| crystal | space group | functional | result |
|---|---|---|---|
| orthorhombic CdZnTeS | #25 | HSE06 | V/N 27 A^3/atom |
| TiAu4 | I4/m | r2SCAN | magnetic moment 0.0 μB/atom |